{"compound": "InMe2(OiPr) adsorbed on α-cristobalite SiO2(101) with 4.9 single silanols per nm²", "system": "coverage 0.61 per nm², reacted: InC5H14O (with H from the surface, on O)", "method": "ωB97M-V//r2SCAN+rVV10", "remark": "the same calculation in r2SCAN+rVV10 missed its lab check; counts from the monomer, though the vapour can be largely dimers; other products may be lower", "ΔE_ads, reactive, from the gas phase (exothermic < 0) [eV]": -1.98}
{"compound": "CH₃C(CH₃)O/Al₃Ti(110) (Al-terminated)", "method": "rev-vdW-DF2", "nearest-neighbour C_ads–Al_surf distance [angstrom]": 2.01, "nearest-neighbour O_ads–Al_surf distance [angstrom]": 1.81, "nearest-neighbour O_ads–Ti_surf distance [angstrom]": 2.20, "maximum C-C bond length within the adsorbate [angstrom]": 1.52, "d(C–O) in the adsorbate [angstrom]": 1.51}
{"compound": "Si", "system": "interstitial As (Asᵢ), BTE-RTA, T = 300 K, q = +1, n_def = 1e20 cm⁻³, carrier-phonon scattering not included", "method": "r2SCAN + T-matrix and Boltzmann transport", "remark": "this method missed its lab check on dopants that give free carriers", "vibrational frequency below which modes carry 50% of the phonon heat flux [THz]": 1.1, "phonon mean free path Λ corresponding to a normalized cumulative thermal conductivity of 50% [nm]": 1700}
{"compound": "slab model of the orthorhombic Pca21 HfO₂ (011) surface (free-standing, 8 cation layers)", "system": "polar along c, each face carrying 3 H₂O per 37 Å² cell, with 1 H⁺ fewer on the positive face and 1 more on the negative face", "method": "r2SCAN+rVV10", "remark": "not checked against measurements; rough, as the bare film leaves this phase", "energy change per cell on H₂O uptake, relative to the bare film (negative if favourable) [eV]": -8.761}